Computed values

Within DFT (PBEsol), Co impurity at the hcp Ru (11-24)[1-100] symmetric tilt GB (substituting for Ru, 1.55 solute atoms per nm²) (remark: the functionals differ on the solute's moment) is found to have a magnetic moment of the Co solute of 0.00 μB.